Q: What does harmonic transition-state theory on rev-vdW-DF2 give for the reaction RhCl(CO)2* + Si* → Rh(CO)2* + SiCl* on Rh(211) (remark: this method missed its lab check on barriers; the barrier may be too low, as DFT didn't follow the whole path; a much lower path may exist)?
A: The log10 of the forward rate constant in s⁻¹ (200 °C, per site at unit coverages) is -4.0, the log10 of the forward rate constant in s⁻¹ (300 °C, per site at unit coverages) is -1.1, the log10 of the forward rate constant in s⁻¹ (400 °C, per site at unit coverages) is 0.9 and the log10 of the backward rate constant in s⁻¹ (300 °C, per site at unit coverages) is -2.0.

Task: estimate the harmonic transition-state theory on rev-vdW-DF2 result for cyclo[CH(SiCl₃)CHCHCHCH]* → cyclo[CH(SiCl₂)CHCHCHCH]* + Cl* on C54-type TiSi₂(111) with Si termination (remark: this method missed its lab check on barriers).
Answer: log10 of the forward rate constant in s⁻¹ (200 °C) 3.8, log10 of the forward rate constant in s⁻¹ (300 °C) 5.6, log10 of the forward rate constant in s⁻¹ (400 °C) 6.9, log10 of the backward rate constant in s⁻¹ (300 °C, per site at unit coverages) 0.1 and log10 of the reaction probability per collision from the gas (300 °C) -6.9

Q: What does harmonic transition-state theory on r2SCAN+rVV10//rev-vdW-DF2 give for HCN(a) → CH(a) + N(a) on the Ru(0001) facet (remark: the same calculation in rev-vdW-DF2 missed its lab check on barriers)?
A: The log10 of the forward rate constant in s⁻¹ (200 °C) is 6.1, the log10 of the forward rate constant in s⁻¹ (300 °C) is 7.3, the log10 of the forward rate constant in s⁻¹ (400 °C) is 8.2, the log10 of the backward rate constant in s⁻¹ (300 °C, per site at unit coverages) is -3.3 and the log10 of the reaction probability per collision from the gas (300 °C) is 0.0.

Q: What does harmonic transition-state theory on r2SCAN+rVV10//rev-vdW-DF2 give for the reaction CH2CHCHC* → CHCHCHC* + H* on N/Ti-terminated TiN(100) (remark: the same calculation in rev-vdW-DF2 missed its lab check on barriers)?
A: The log10 of the forward rate constant in s⁻¹ (200 °C) is 0.1, the log10 of the forward rate constant in s⁻¹ (300 °C) is 2.3, the log10 of the forward rate constant in s⁻¹ (400 °C) is 3.8 and the log10 of the backward rate constant in s⁻¹ (300 °C, per site at unit coverages) is 8.6.

Task: estimate the harmonic transition-state theory on r2SCAN+rVV10//rev-vdW-DF2 result for the reaction H₂* + F* → HF* + H* on Al-terminated Al₃Ti(110) (remark: the same calculation in rev-vdW-DF2 missed its lab check on barriers; the saddle has no imaginary mode on a rigid slab; DFT didn't follow the whole path).
Answer: log10 of the forward rate constant in s⁻¹ (200 °C, per site at unit coverages) -3.8, log10 of the forward rate constant in s⁻¹ (300 °C, per site at unit coverages) -1.6, log10 of the forward rate constant in s⁻¹ (400 °C, per site at unit coverages) 0.0 and log10 of the backward rate constant in s⁻¹ (300 °C, per site at unit coverages) 10.7

Task: estimate the harmonic transition-state theory on r2SCAN+rVV10//rev-vdW-DF2 result for CH₃NH₂* → CH₃NH* + H* on the Si-terminated tetragonal MoSi₂(112) surface (remark: the same calculation in rev-vdW-DF2 missed its lab check on barriers).
Answer: log10 of the forward rate constant in s⁻¹ (200 °C) 4.3, log10 of the forward rate constant in s⁻¹ (300 °C) 5.8, log10 of the forward rate constant in s⁻¹ (400 °C) 6.8, log10 of the backward rate constant in s⁻¹ (300 °C, per site at unit coverages) -0.4 and log10 of the reaction probability per collision from the gas (300 °C) -0.1

Task: estimate the harmonic transition-state theory on RPBE//rev-vdW-DF2 result for the reaction Ir(acac)* + O* → Ir(CH3C(O)CC(CH3)O)* + OH* on Ir(211) (acac: acetylacetonate).
Answer: log10 of the forward rate constant in s⁻¹ (200 °C, per site at unit coverages) -4.5, log10 of the forward rate constant in s⁻¹ (300 °C, per site at unit coverages) -1.4, log10 of the forward rate constant in s⁻¹ (400 °C, per site at unit coverages) 0.8 and log10 of the backward rate constant in s⁻¹ (300 °C, per site at unit coverages) 0.4

Q: What does harmonic transition-state theory on RPBE//rev-vdW-DF2 give for the reaction Ru(tmm)(CO)* → Ru(tmm)* + CO* on Ru/Si-terminated CsCl-type RuSi(110) (tmm: trimethylenemethane)?
A: The log10 of the forward rate constant in s⁻¹ (200 °C) is 9.4, the log10 of the forward rate constant in s⁻¹ (300 °C) is 10.0, the log10 of the forward rate constant in s⁻¹ (400 °C) is 10.4 and the log10 of the backward rate constant in s⁻¹ (300 °C, per site at unit coverages) is 11.3.

Task: estimate the harmonic transition-state theory on rev-vdW-DF2 result for the reaction Al(hfac)Cl* → AlCl* + hfac* on Al-terminated θ-CuAl2(001) (hfac: hexafluoroacetylacetonate) (remark: this method missed its lab check on barriers; DFT didn't follow the whole path).
Answer: log10 of the forward rate constant in s⁻¹ (200 °C) 4.5, log10 of the forward rate constant in s⁻¹ (300 °C) 6.0 and log10 of the forward rate constant in s⁻¹ (400 °C) 7.0

Task: estimate the harmonic transition-state theory on rev-vdW-DF2 result for the reaction MoI* → Mo* + I* on Mo(321) (remark: this method missed its lab check on barriers).
Answer: log10 of the forward rate constant in s⁻¹ (200 °C) 10.2, log10 of the forward rate constant in s⁻¹ (300 °C) 10.6, log10 of the forward rate constant in s⁻¹ (400 °C) 10.8 and log10 of the backward rate constant in s⁻¹ (300 °C, per site at unit coverages) 11.2

Q: What does harmonic transition-state theory on r2SCAN+rVV10//rev-vdW-DF2 give for the CH₃CH₂OH* + F* → CH₃CH₂O* + HF* step on the (110) surface of W (remark: the same calculation in rev-vdW-DF2 missed its lab check on barriers; a lower minimum lies just before the saddle)?
A: The log10 of the forward rate constant in s⁻¹ (200 °C, per site at unit coverages) is 9.4, the log10 of the forward rate constant in s⁻¹ (300 °C, per site at unit coverages) is 10.0 and the log10 of the forward rate constant in s⁻¹ (400 °C, per site at unit coverages) is 10.5.

Q: What does harmonic transition-state theory on RPBE//rev-vdW-DF2 give for Al(CH₃)Cl* dissociation into AlCl* and CH₃* on the Al/Sc-terminated Al₃Sc(111) surface?
A: The log10 of the forward rate constant in s⁻¹ (200 °C) is -0.3, the log10 of the forward rate constant in s⁻¹ (300 °C) is 1.8, the log10 of the forward rate constant in s⁻¹ (400 °C) is 3.3 and the log10 of the backward rate constant in s⁻¹ (300 °C, per site at unit coverages) is 5.4.

Task: estimate the harmonic transition-state theory on rev-vdW-DF2 result for SiF₃* dissociation to SiF₂* + F* on Si-terminated RhSi(011), a MnP-type structure indexed with b < a < c (remark: this method missed its lab check on barriers).
Answer: log10 of the forward rate constant in s⁻¹ (200 °C) 11.2, log10 of the forward rate constant in s⁻¹ (300 °C) 11.4, log10 of the forward rate constant in s⁻¹ (400 °C) 11.5 and log10 of the backward rate constant in s⁻¹ (300 °C, per site at unit coverages) 8.2

Task: estimate the harmonic transition-state theory on rev-vdW-DF2 result for dissociation of adsorbed AlH₂(N(CH₃)₃) into adsorbed AlH(N(CH₃)₃) and an adsorbed H atom on the Al/Ni-terminated (110) surface of NiAl (remark: this method missed its lab check on barriers).
Answer: log10 of the forward rate constant in s⁻¹ (200 °C) 11.9, log10 of the forward rate constant in s⁻¹ (300 °C) 12.1, log10 of the forward rate constant in s⁻¹ (400 °C) 12.3 and log10 of the backward rate constant in s⁻¹ (300 °C, per site at unit coverages) 11.5

Q: What does harmonic transition-state theory on RPBE//rev-vdW-DF2 give for CHC(O)CF(O)O* → CHCO* + OCFO* on Cu(111)?
A: The log10 of the forward rate constant in s⁻¹ (200 °C) is 7.2, the log10 of the forward rate constant in s⁻¹ (300 °C) is 8.2, the log10 of the forward rate constant in s⁻¹ (400 °C) is 8.9 and the log10 of the backward rate constant in s⁻¹ (300 °C, per site at unit coverages) is -11.5.

Q: What does harmonic transition-state theory on optB88-vdW//rev-vdW-DF2 give for the formation of TiCpCl2* and Al(CH₃)₂Cl₂* from TiCpCl3* and Al(CH₃)₂Cl* on the Al-terminated γ-TiAl(110) slab (remark: the same calculation in rev-vdW-DF2 missed its lab check on barriers; the program warned about an electronic state; a lower minimum lies just before the saddle; only an estimate, as no saddle converged; further bonds break past the saddle)?
A: The log10 of the forward rate constant in s⁻¹ (200 °C, per site at unit coverages) is 9.1, the log10 of the forward rate constant in s⁻¹ (300 °C, per site at unit coverages) is 9.4 and the log10 of the forward rate constant in s⁻¹ (400 °C, per site at unit coverages) is 9.7.